First-principles data

compound  symmetry  case  theory  remark  result
monoclinic Sn<sub>2</sub>Sb<sub>2</sub>O<sub>5</sub>  P2<sub>1</sub>/c, monoclinic  -  r²SCAN+rVV10  -  E<sub>f</sub> -1.51 eV/atom
triclinic Zn<sub>7</sub>Fe<sub>22</sub>O<sub>40</sub>  P1, triclinic  -  r²SCAN+U  -  atomic volume 10.8 A^3/atom
orthorhombic Pt<sub>4</sub>Ge  Cmcm, orthorhombic  -  r2SCAN  -  E<sub>f</sub> -0.09 eV/atom
Na3Zn2P3  P-1  no spin  r2SCAN  -  mass density 3.13 g cm⁻³; cohesive energy per atom 2.55 eV/atom
tetragonal PbSnTe<sub>2</sub>  P4/mmm, tetragonal  -  r²SCAN+rVV10  -  mass density 7.31 g cm⁻³; E<sub>compound</sub> − E<sub>competing</sub> phases 8 meV/atom; cohesive energy per atom 3.27 eV/atom
monoclinic Li<sub>2</sub>MgCdHfO<sub>5</sub>  Cm, monoclinic  -  r2SCAN  -  modulus of rigidity (G) 73 GPa; Young's modulus 184 GPa
trigonal GaSi<sub>3</sub>  P-3m1, trigonal  -  r2SCAN  -  atomic volume 20.4 A^3/atom
cubic Ni<sub>2</sub>SnO<sub>4</sub>  Fd-3m, cubic  -  r2SCAN  -  maximum on-site magnetic moment 1.64 μB; saturation magnetisation μ_0M_s 0.00 T; energy of the lowest non-ferromagnetic order relative to the ferromagnetic state -8 meV per magnetic atom
monoclinic Y<sub>2</sub>Ni<sub>2</sub>O<sub>5</sub>  P2/m, monoclinic  -  r²SCAN+U  -  E<sub>f</sub> -2.61 eV/atom
monoclinic CrCu<sub>11</sub>  P2/c, monoclinic  -  r2SCAN  -  atomic volume 11.7 A^3/atom
triclinic LiGeTe<sub>2</sub>  P-1, triclinic  -  DD-r²SCANH with spin-orbit coupling  -  DD-r2SCANH minimum direct gap minus fundamental gap 0.28 eV
trigonal MnCo<sub>2</sub>B<sub>2</sub>  P-3m1, trigonal  -  r2SCAN  -  net magnetization 1.09 μB per atom
monoclinic KTeCl<sub>6</sub>  C2/c, monoclinic  -  r²SCAN+rVV10  the magnetic order is undecided  maximum on-site magnetic moment 0.13 μB; saturation magnetisation μ_0M_s 0.05 T
monoclinic K<sub>2</sub>SeI<sub>6</sub>  P2<sub>1</sub>/c, monoclinic  -  r²SCAN+rVV10  -  mass density 4.38 g cm⁻³; E<sub>compound</sub> − E<sub>competing</sub> phases 20 meV/atom; cohesive energy per atom 2.22 eV/atom
KCrSb  P4/nmm  -  r²SCAN+rVV10  -  bulk modulus K 28 GPa
monoclinic AuGeNbO<sub>5</sub>  P2<sub>1</sub>/c, monoclinic  -  r2SCAN  -  mass density 8.04 g cm⁻³; E<sub>compound</sub> − E<sub>competing</sub> phases 134 meV/atom; cohesive energy per atom 5.32 eV/atom
orthorhombic MgAl<sub>2</sub>Se<sub>4</sub>  Pnma, orthorhombic  -  r2SCAN  -  E<sub>f</sub> -1.15 eV/atom
orthorhombic Ti<sub>2</sub>AuGa  Pmmn, orthorhombic  spin-restricted  r2SCAN  -  mass density 9.36 g cm⁻³; cohesive energy per atom 4.36 eV/atom; D(E<sub>F</sub>) 0.898 per eV per atom
hexagonal MgBe<sub>3</sub>GeB<sub>3</sub>P<sub>3</sub>O<sub>18</sub>  P-6c2, hexagonal  -  HSE06  -  net magnetization 0.00 μB per atom
(11-3)-oriented monoclinic Ca<sub>3</sub>YAlTi<sub>3</sub>O<sub>12</sub> surface  Pc, monoclinic  -  r2SCAN  -  surface formation energy 1.40 J/m²
Mn2PdPt  Cmmm  (131) surface  r2SCAN  -  surface formation energy 1.93 J/m²
rhombohedral Cu<sub>3</sub>SiTe  R-3m, rhombohedral  -  r²SCAN+rVV10  -  E<sub>f</sub> 0.05 eV/atom
Be6AsP3  P-3m1  (0001) surface  r2SCAN  may be polar  surface formation energy 0.44 J/m²
(116)-oriented tetragonal Zr<sub>3</sub>Co<sub>2</sub>Pd<sub>2</sub>Sn<sub>3</sub> surface  I-4m2, tetragonal  -  r2SCAN  -  surface formation energy 1.70 J/m²